First-principles data

HfPd$_{9}$Bi$_{2}$ intermetallic in P4/mmm, neutral Pd vacancy (VPd) (site 2 of 4), supercell of 24 atoms | r2SCAN | mean radial shift ⟨Δr⟩ of the defect's first neighbours (negative if inward) -0.021 Å | largest atomic shift in the host crystal 0.088 Å
Mg$_{2}$Zn$_{5}$STe$_{6}$ in R3m, neutral Te vacancy (VTe) (site 6 of 6), supercell of 42 atoms | HSE06 | mean radial shift ⟨Δr⟩ of the defect's first neighbours (negative if inward) -0.095 Å | largest atomic shift in the host crystal 1.160 Å
Co$_{5}$NiCu$_{2}$ intermetallic in Pmm2, neutral Ni vacancy (VNi), supercell of 32 atoms | r2SCAN | mean radial shift ⟨Δr⟩ of the defect's first neighbours (negative if inward) -0.024 Å | largest atomic shift in the host crystal 0.047 Å
SrZnOTe in P6$_{3}$mc, neutral Sr vacancy (VSr), supercell of 32 atoms | r2SCAN | mean radial shift ⟨Δr⟩ of the defect's first neighbours (negative if inward) 0.349 Å | largest atomic shift in the host crystal 0.349 Å